[r2SCAN+rVV10] freestanding (0001)-oriented α-Al2O3 (corundum structure, R-3c) film 8 cation layers thick, Miller indices referred to a 4.8 × 4.8 × 13.0 Å cell, 1 HF adsorbed per 20 Å² surface cell on each side (remark: not checked against measurements): surface stress fxx (x along the 4.75 Å cell edge, tensile > 0) = -3.10 N/m, surface stress in the in-plane direction orthogonal to the 4.75 Å edge of the surface cell (positive values tensile) = -2.00 N/m, magnitude of the surface stress fxy (x along the 4.75 Å cell edge) = 0.43 N/m